First-principles data

Q: What does DFT-PBEsol give for tetragonal TiNi$_6$Ga [No. 123] (sheared by +5.4% between the [100] and [001] axes)?
A: The electronic density of states near the Fermi level (within about 0.2 eV) is 0.776 states/eV per atom, the total energy per atom referenced to zero strain is 14.09 meV atom⁻¹ and the τ$_{shear}$ is 7.545 GPa.